Calculated properties

rev-vdW-DF2 run on O absorbed interstitially just under the (10-10) surface of Ru, the most weakly bound atom of an adsorbed layer of 10.1 O atoms/nm² (7 per cell), with the others left on the surface, most stable site 2.15 to 4.3 Å deep (remark: metastable, as a structure with another adatom moved lies lower) finished: largest displacement of a host atom (in the cell, from all its O atoms together) = 0.35 Å, strain energy of the host lattice (in the cell, from all its O atoms together) = 2.81 eV
r2SCAN+rVV10 run on aminated m-HfO2(001) with 3.8 bridging NH2/nm² and 3.8 bridging OH/nm², surface O atom (bonded to 2 Hf, and to Hf of the adsorbate; accepting an H bond from O; 0.4 Å below the adsorbate-free surface's top heavy atom) beside intact adsorbed HfCl4, coverage 0.95 per nm² (remark: the surface is metastable, as it has a lower form) finished: shortest bond length O-Hf = 2.07 Å, longest bond length O-Hf = 2.12 Å, bond length O-Hf (to the adsorbate) = 2.05 Å, hydrogen-bond length from H to its acceptor (accepted from O) = 1.75 Å